rev-vdW-DF2 gives Hacac adsorbed on Al-terminated θ-CuAl2(001) (Hacac: acetylacetone (enol)) a ΔZPE_ads of 0.01 eV, a Bader charge on the adsorbate (net) of -1.64 e, a ΔWF on adsorption, 1.46 nm² per adsorbate of -0.31 eV and an upper end of the adsorbate's harmonic vibrational spectrum of 3072 cm^-1.
binary-encounter-Bethe (BEB) theory on Hartree-Fock orbitals with an ωB97M-V threshold predicts that gaseous MnBr(CO)5 (name: bromopentacarbonylmanganese) (remark: not checked against measurements; its ionization threshold is unsure; Hartree-Fock's electronic state may differ from DFT's) has a peak electron-impact TICS of 19.4 Å² and an electron energy at the peak of the ionisation cross section of 90 eV.
HSE06 on r2SCAN+rVV10 geometries predicts that antipolar orthorhombic (Pbca) ZrO2 with Mg on 3.12% of the cation sites and compensating vacancies on 1.56% of the O sites (stress-free, one quasi-random Zr31MgO63 cell) (remark: not checked against measurements) has a ΔE_HOMO relative to the polar Pca2_1 phase, aligned at the anions of -0.10 eV and an E_CBM − E_CBM(polar Pca21 phase), aligned at the anions of -0.03 eV.
scalar-relativistic MP2 gives a free pair of neutral nickel and molybdenum atoms (lowest state identified, atoms colliding head-on, vs. initial relative kinetic energy) (remark: not checked against measurements) a classical turning point at 1000 eV of 0.602 Å and a classical turning point at 3000 eV of 0.4243 Å.